At the the learned potential PET-MAD level, NbNI in Pmmn shows an energy above this phase of the most stable alternative polymorph from a structure search of 123 meV/atom.

At the the learned potential PET-MAD level, Y4Ir in P4/nbm shows an energy above this phase of the most stable alternative polymorph from a structure search of -97 meV/atom.